DFT results

1. TiMoSTe$_{3}$ (space group P3m1), Ti-site vanadium, 1 of 4 replaced: PBEsol+SOC (remark: doubtful: the moment doesn't fit the electron count, so bands are partly filled on this k-mesh) net magnetic moment of the simulation cell (spin only) 1.649 Bohr magnetons, largest single-site spin moment (m$_{max}$) 1.086 Bohr magnetons, magnitude of the largest atomic orbital magnetic moment 0.115 Bohr magnetons
2. InAl$_{4}$As$_{3}$Sb$_{2}$ (space group Imm2), (010) facet, 8.4 Å thick layer: HSE calculated E$_{g}$ (direct) 1.801 eV
3. Al7P6As (space group Imm2), neutral P vacancy (site 1 of 3), 28-atom cell: PBEsol+D3(BJ) (remark: doubtful) net magnetic moment of the simulation cell (spin only) 0.333 Bohr magnetons, largest single-site spin moment (m$_{max}$) 0.024 Bohr magnetons
4. SrWO$_{4}$ (space group P2/c), (010) facet, 17.3 Å thick layer: GGA-PBEsol mean nearest-neighbor separation 1.911 Å, film thickness t from the outermost nuclear positions 16.40 Å, minimum nearest-neighbour distance 1.769 Å
5. ordered CsCl$_{0.75}$Br$_{0.25}$ (space group I4/mmm): MACE-MPA-0 (machine-learned potential) ΔE$_{f}$ -2.0 eV/atom
6. MgVN$_{2}$ (space group R-3m): HSE largest single-site spin moment (m$_{max}$) 0.910 Bohr magnetons
7. Sc$_{6}$Ru$_{4}$CuAu (space group I4/mmm): LDA average DOS within approximately ±0.4 eV of the Fermi level 0.512 states/eV per atom
8. ordered Hg$_{0.375}$Zn$_{0.625}$S (space group Pm), neutral Hg vacancy (V$_\text{Hg}$) (site 1 of 3), simulation box of 32 atoms: GGA-PBEsol (remark: doubtful: the moment doesn't fit the electron count, so bands are partly filled on this k-mesh) calculated largest gap near E$_{F}$ 0.924 eV, calculated E$_{gap}$ (HOMO-LUMO) 0.000 eV
9. TaVSi$_{2}$P$_{2}$ (space group P4mm): GAM average DOS within approximately ±0.4 eV of the Fermi level 0.243 states/eV per atom
10. ZrIrP (space group P-62m), (10-10) facet, 11.0 Å thick layer: HSE calculated electronic band gap 0.0 eV
11. Fr$_{2}$PdBr$_{6}$ (space group Fm-3m), Pd-site Cu (Cu$_\text{Pd}$), 1 of 4 replaced: HLE16 (remark: doubtful) net magnetic moment of the simulation cell (spin only) 2.996 Bohr magnetons
12. AcNaPb₂S₄ (space group I4/mmm): GGA-PBEsol (remark: without LO-TO splitting) highest-frequency Γ mode without LO–TO splitting 224 cm⁻¹
13. Sc2Co3Ga (space group P63/mmc): PET-OMat-S (machine-learned potential) elastic stiffness coefficient c$_{44}$ 30.04 GPa, Poisson's ratio (Voigt–Reuss–Hill average) 0.348, polycrystalline longitudinal sound velocity 5.276 km/s, transverse elastic wave velocity in the polycrystal 2.544 km/s, Θ$_{D}$ (elastic) 351.1 K
14. Fe$_{3}$Pt (space group P6$_{3}$/mmc), (0001) facet, 10.6 Å thick layer: GGA-PBEsol E$_{vac}$ − E$_{F}$ 5.0 eV
15. BeZnSn$_{2}$As$_{4}$ (space group I-4), (100) facet, 8.6 Å thick layer: HISS+SOC VBM depth below vacuum 5.2 eV
16. MgRuGa$_{2}$ (space group P2$_{1}$/c), (010) facet, 11.1 Å thick layer: r²SCAN mean nearest-neighbor separation 2.539 Å, film thickness t from the outermost nuclear positions 10.88 Å, minimum nearest-neighbour distance 2.404 Å
17. Fe$_{6}$Al$_{2}$GaB$_{6}$ (space group C2/m): r²SCAN atomic volume 9 Å³ per atom
18. Zr$_{6}$AlTe$_{2}$ (space group P31m): r²SCAN average DOS within approximately ±0.4 eV of the Fermi level 0.728 states/eV per atom
19. Sc4CoSb (space group C2/c): GGA-PBEsol G$_{VRH}$ 24.09 GPa, aggregate Young's modulus Y (VRH) 64.39 GPa, Poisson's ratio (Voigt–Reuss–Hill average) 0.336, polycrystalline longitudinal sound velocity 4.530 km/s, transverse elastic wave velocity in the polycrystal 2.249 km/s, Θ$_{D}$ (elastic) 272.6 K
20. ZrCoPt$_{2}$ (space group I4/mmm): HSE calculated electronic band gap 0.0 eV
21. Sr$_{2}$Bi$_{2}$O$_{5}$ (space group Pnma), Bi-site Si (Si$_\text{Bi}$) (site 2 of 2), 1 of 8 replaced: r²SCAN lattice parameter a 14.34 Å, cell parameter along the b axis 6.143 Å, unit-cell edge length c 7.627 Å, mean distance between the dopant and its 3 nearest neighbours 1.637 Å, relative change in volume per atom -1.578 %
22. BaCaPb (space group P4/nmm): TASK (remark: doubtful) orientationally averaged effective hole mass (harmonic average) 0.627 m₀
23. Ti$_{3}$AlC$_{2}$ MAX phase, Al-site Pt (Pt$_\text{Al}$), 1 of 8 replaced: r²SCAN+rVV10 substitution energy E$_{sub}$ -0.2 eV
24. ordered Y₂Te₀.₅S₀.₅Se₂ (space group Cm, monoclinic): GGA-PBEsol mixing energy relative to Y$_{2}$SSe$_{2}$ and Y$_{2}$TeSe$_{2}$ in the C2/m structure -1.716 meV per atom
25. Ca$_{3}$PdAl$_{3}$Ge$_{2}$ (space group P31m), Ge-site Si (Si$_\text{Ge}$), 1 of 6 replaced: vdW-DF-cx average DOS within approximately ±0.4 eV of the Fermi level 0.377 states/eV per atom
26. InTe (space group C2/m), neutral In vacancy (V$_\text{In}$) (site 1 of 3), In-rich case, periodic cell with 36 atoms: optB88-vdW (remark: doubtful: it includes the strain energy of another functional's geometry) energy of formation 2.2 eV
27. TaSi (space group P2$_{1}$3): BEEF-vdW average DOS within approximately ±0.2 eV of the Fermi level 0.325 states/eV per atom
28. NaBC (space group P6$_{3}$/mmc), (11-20) facet, 7.0 Å thick layer: LDA VBM depth below vacuum 3.3 eV
29. HfMo$_{3}$Se$_{2}$Te$_{6}$ (space group P3m1), Te-site Sb (Sb$_\text{Te}$) (site 6 of 6), 1 of 24 replaced: optB88-vdW (remark: doubtful: it includes the strain energy of another functional's geometry) substitution energy E$_{sub}$ 1.0 eV
30. In$_{2}$SnTe (space group I-42d): PBEsol0 (remark: doubtful) calculated largest gap near E$_{F}$ 0.659 eV, calculated E$_{gap}$ (HOMO-LUMO) 0.659 eV
31. Fe$_{2}$CoPtB$_{2}$ (space group Fmm2): HISS (remark: doubtful: the run may have ended in a false, metastable or unconverged electronic or spin state) net spin moment 1.2 μB per atom
32. CdHg$_{2}$Zn$_{2}$Se$_{5}$ (space group Imm2), (010) facet, 8.3 Å thick layer: HISS calculated electronic band gap 2.0 eV